Task: estimate the r2SCAN+rVV10 result for trichloro(cyclopentadienyl)hafnium adsorbed on a full inhibitor layer of acetylacetone (enol) (bound by Hacac → C5H7O2* + ½ H2; 2.5 per nm²), less one molecule per cell, on clean ruthenium (0001) surface (slab cell with a surface area of 1.57 nm²).
Answer: shortest distance from the molecule's Cl to the surface's Ru 2.42 Å, shortest distance from the molecule's Hf to an inhibitor's O 2.05 Å, height of the precursor's Hf above the undisturbed layer's top heavy atom 0.1 Å and net Bader charge of the adsorbed molecule -0.02 e

Q: What does PBEsol ΔSCF on r2SCAN+rVV10 geometries give for a surface Ru atom (bonded to 6 Al and 4 Ru, and to Cl of the adsorbate; 0.1 Å above the adsorbate-free surface's top heavy atom; one of 2 alike) beside reacted AlMe2Cl (split into C2H6Al (on Ru) and Cl (on Al and Ru)) on bare, unpassivated (110) RuAl (coverage 1.00 × 10¹⁴ cm⁻²) (remark: its lab check passed, but had no case like this; other products may be lower)?
A: The core-level Ru 3d5/2 binding-energy shift (relative to the substrate's own line) is -0.04 eV.

Task: estimate the ωB97M-V with measured sublimation enthalpies and rev-vdW-DF2's formation energy of the solid result for the reaction Ni(PF3)4(g) + 1/2 [Al(N(CH3)2)3]2(g) → NiAl(s) + 4 PF3(g) + 3 CH3NCH2(g) + 3/2 H2(g) (remark: this method missed its lab check).
Answer: reaction enthalpy at 298 K 5.02 eV

Task: estimate the DFT-r2SCAN result for the F-vacancy pair (F<sub>O</sub>–V<sub>O</sub>) in monoclinic gallium(III) oxide (at the energy minimum of the migration path) (remark: the pair may not be bound; a rival form or path lies close; not checked against measurements).
Answer: lowest principal value of the elastic dipole (positive if it expands the crystal) (charge +3, Fermi level at the valence band top) 3.4 eV, middle principal value of the elastic dipole (positive if it expands the crystal) (charge +3, Fermi level at the valence band top) 8.9 eV and highest principal value of the elastic dipole (positive if it expands the crystal) (charge +3, Fermi level at the valence band top) 13.6 eV

Task: estimate the rev-vdW-DF2//r2SCAN+rVV10 result for the reaction SiH4(g) + NH2* → NH(SiH3)* + H2(g) (exchange with a surface group; the molecule's Si atom gives one of its own H atoms to the leaving group, and takes the surface's) at a surface Al atom on H-terminated AlN(0001) apart from the reaction site (three out of four top-layer atoms carry H, as does an Al next to the site, 1.00 nm² simulation cell) (remark: not checked against measurements; the surface rearranged as it relaxed).
Answer: reaction energy (from the separated reactants to the separated products) -0.40 eV

Q: What does HSE06-D3(BJ)//r2SCAN+rVV10 give for the reaction N-H* + N-SiH2I* → (N)2SiH2* + HI (later ligand exchange; following N-H* + SiH2I2 → N-SiH2I* + HI; the grafted Si is bonded to one NH of the surface) on β-Si<sub>3</sub>N<sub>4</sub>(0001) surface with 6.0 NH<sub>2</sub>/nm² and 6.0 NH/nm² (lateral cell area of 1.50 nm²) (remark: not checked against measurements)?
A: The reaction energy (to the separated products) is 1.12 eV, the reaction energy (to the adsorbed products, before desorption) is -0.06 eV and the desorption energy of the gaseous product is 1.19 eV.

Task: estimate the DFT-PBEsol result for the band of the O-H stretch of hydrogen-bonded OH bonded to Si (the 2nd highest in wavenumber of 3 such; one mode per cell) at the reacting site before the step O-H* + SiMe3Cl → O-SiMe3* + HCl on a-SiO<sub>2</sub> surface at a coverage of 4.1 OH/nm² (A<sub>cell</sub> = 1.5 nm²) (remark: one small patch, and a learned potential made the glass).
Answer: mean length of the stretching bonds 0.994 Å

Task: estimate the rev-vdW-DF2 result for PH<sub>3</sub> on unpassivated, bare Cu(111) (molecular adsorption, coverage 1.14 nm⁻²).
Answer: shortest bond from adsorbate P to surface Cu 2.25 Å

Task: estimate the r2SCAN with semicore states result for an In atom (bonded to 6 O at 2.05 to 2.30 Å) in melt-quenched amorphous InGaZnO<sub>4</sub> (quench rate 3 K/ps) (melt-quench model no. 4, without defects) (remark: such values missed their lab check, which had only other elements; a learned potential made the glass).
Answer: quadrupole coupling C_Q of ¹¹⁵In -116 MHz

Task: estimate the transition-state theory on rev-vdW-DF2//r2SCAN+rVV10 result for the reaction aniline → NHPh* + H* (by N-H scission) on hydroxylated (-111) surface of monoclinic HfO<sub>2</sub> with terminal and bridging OH coverages of 2.3 and 2.3 nm⁻², respectively (1.31 nm² slab cell, gas phase at 10 Pa) (remark: this method missed its lab check on sticking probabilities; the adsorbed and transition states count from slightly different forms of the surface; the product can fall back, so it assumes a further step that takes 1 s; the reference surface relaxed to a lower form; the surface rearranged as it relaxed; with estimated vibrations).
Answer: log10 of the net rate per site in s⁻¹, ignoring competing reactions (150 °C) -7.4, log10 of the net rate per site in s⁻¹, ignoring competing reactions (250 °C) -6.6, log10 of the net rate per site in s⁻¹, ignoring competing reactions (350 °C) -7.6 and log10 of the net rate per site in s⁻¹, ignoring competing reactions (450 °C) -8.4

Task: estimate the rev-vdW-DF2 result for the reaction MoCp(CO)2* → MoCp(CO)* + CO* on Mo(111) (remark: this method puts whole depositions too far uphill).
Answer: reaction energy (each species adsorbed separately) -0.07 eV

Q: What does DFT-r2SCAN give for a freestanding [110]-oriented nanowire, 0.57 nm in diameter, of cubic TiN (titanium mononitride) (Fm-3m) (modeled as a periodic Ti<sub>4</sub>N<sub>4</sub> cell of 8 atoms) (remark: magnetic here, unlike the bulk, perhaps spuriously)?
A: The density of states at the Fermi level is 0.443 states/(eV atom).

Q: What does r2SCAN+rVV10 give for iPrOH adsorbed on Si0.5Ge0.5(100)-(2×1), with one Cl on each dimer atom (molecular adsorption, coverage 0.82 nm⁻²) (remark: not checked against measurements; one random arrangement of the alloy)?
A: The adsorption energy (negative if bound) is -0.32 eV.

Task: estimate the DFT-PBEsol result for anatase TiO<sub>2</sub>:Be,H (1 Be replacing Ti, 2 interstitial H, 8-formula-unit cell) (lowest-energy configuration found, relaxed to zero stress, space group P1, parent anatase axes with a ≤ b, single domain at 0 K and constant strain) (remark: the same calculation in r2SCAN+rVV10 missed its lab check).
Answer: permittivity between fields of ±1 MV/cm (along b) 49.8, polarization induced by 1 MV/cm (along b, in the stiffer sense) 4.26 μC/cm², energy density stored at 1 MV/cm (along b, in the stiffer sense) 2.12 J/cm³, polarization induced by 1 MV/cm (along b, in the softer sense) 4.38 μC/cm² and energy density stored at 1 MV/cm (along b, in the softer sense) 2.18 J/cm³

Q: What does PBEsol ΔSCF on HSE06 geometries give for the mean line of the regular Si atoms inside the amorphous SiO2 in a stack of nitrided 4H-SiC/SiO<sub>2</sub> stack with (0001) and (000-1) interfaces (remark: one small model of the interface; the frozen core made Si's shifts 12% too large in test molecules; includes this model's interface dipole)?
A: The core-level Si 2p binding-energy shift (relative to the mean line inside the 4H-SiC) is 2.51 eV.

Task: estimate the binary-encounter-Bethe (BEB) theory on Hartree-Fock orbitals with an ωB97M-V threshold result for gaseous Sc(NCO)3 (name: tris(isocyanato)scandium) (remark: not checked against measurements; Hartree-Fock's electronic state may differ from DFT's).
Answer: total electron-impact ionization cross section at 100 eV 14.7 Å², total electron-impact ionization cross section at 200 eV 12.6 Å², total electron-impact ionization cross section at 500 eV 7.90 Å² and total electron-impact ionization cross section at 1000 eV 4.92 Å²

Q: What does LAK on r2SCAN geometries give for an O atom (bonded to 2 In, 1 Ga and 1 Zn at 1.84 to 2.27 Å) in amorphous indium gallium zinc oxide with an atomic ratio of In:Ga:Zn = 5:1:6 (melt-quench model no. 3, without defects) (remark: such values missed their lab check; a learned potential made the glass)?
A: The quadrupole coupling C_Q of ¹⁷O is 2.39 MHz.

Task: estimate the harmonic transition-state theory on optB88-vdW//rev-vdW-DF2 result for F ligand loss on Al/Rh-terminated RhAl(110) (Al(CH<sub>3</sub>CH(CH<sub>2</sub>)CH<sub>3</sub>)F<sub>2</sub>* → Al(CH<sub>3</sub>CH(CH<sub>2</sub>)CH<sub>3</sub>)F* + F*) (remark: the same calculation in rev-vdW-DF2 missed its lab check on barriers).
Answer: log10 of the forward rate constant in s⁻¹ (200 °C) 6.3, log10 of the forward rate constant in s⁻¹ (300 °C) 7.6, log10 of the forward rate constant in s⁻¹ (400 °C) 8.5, log10 of the backward rate constant in s⁻¹ (300 °C, per site at unit coverages) 12.0 and log10 of the reaction probability per collision from the gas (300 °C) 0.0

Task: estimate the DFT-r2SCAN result for an In atom (neighbours O at 2.09, 2.10, 2.13, 2.14 and 2.15 Å; nearest metal Ga at 3.30 Å; 5.22 Å from the defect) at an O vacancy (charge +1; the missing O was bonded to 1 In, 1 Ga and 2 Zn; nearest metals Zn at 2.1 Å, Zn at 2.1 Å, In at 2.5 Å, Ga at 2.9 Å and Ga at 3.2 Å) in amorphous indium gallium zinc oxide with an atomic ratio of In:Ga:Zn = 3:1:2 (remark: a learned potential made the glass; it may ionize in a larger cell; this form is never the stable one in HSE06).
Answer: net s spin on the atom (in its PAW sphere) 0.006 electrons, net p spin on the atom (in its PAW sphere) 0.001 electrons and net d spin on the atom (in its PAW sphere) 0.001 electrons

Q: What does PBE0-D3(BJ)//ωB97X-D3(BJ) give for the gas-phase dissociative electron attachment e⁻ + Al(acac) → Al⁻ + acac (acac: acetylacetonato) (remark: not checked against measurements)?
A: The thermochemical threshold energy at 0 K is 4.54 eV.

Q: What does r2SCAN-D4/SMD//B3LYP-D4 give for the aqueous reaction S(O)2(OH)(OOH) + GeH2(GeH3)2 → H2SO4 + GeH2(GeH3)(OGeH3) (undissociated molecules at 1 mol/L in pure water, no explicit solvent) (remark: checked against only a few measurements)?
A: The Gibbs energy of reaction at 25 °C is -349.1 kJ/mol.

Q: What does RPBE//rev-vdW-DF2 give for the decomposition of adsorbed Al(acac)(N(CH<sub>3</sub>)<sub>2</sub>)2 to adsorbed Al(N(CH<sub>3</sub>)<sub>2</sub>)2 and adsorbed acetylacetonate on the Al/Co-terminated (110) surface of CoAl (acac: acetylacetonate)?
A: The energy of the transition state relative to the gas-phase reactant is 1.00 eV.

Task: estimate the PBE0-D3(BJ) result for the gas-phase reaction BiCl2(NCO) → BiCl2 + NCO (remark: not checked against measurements).
Answer: bond dissociation enthalpy at 298 K 284.3 kJ/mol and reaction entropy at 298 K and 1 bar 157 J/(mol K)

Q: What does rev-vdW-DF2 give for the (102) surface of PtSi (Pnma) (outer planes as cut: Pt/Si/Pt/Pt at depths of 0.0/0.1/0.7/1.3 Å, axes: 5.7 × 3.6 × 6.0 Å) (remark: not checked against measurements)?
A: The work function is 4.85 eV.
Experimentally, PtSi (Pnma) has a work function of 4.97 eV.